According to r2SCAN+rVV10, SnSiP (space group Cmcm) has a CIE 1976 lightness of 73, an a* (CIELAB colour) of 6, a CIELAB b* (+ yellow, − blue) of -3 and a chroma C* of 7.
At the r2SCAN level, La2MgIr3Al4 (space group P-4m2) shows a ρλ product along the least favorable axis of 36.3 ×10⁻¹⁶ Ω m².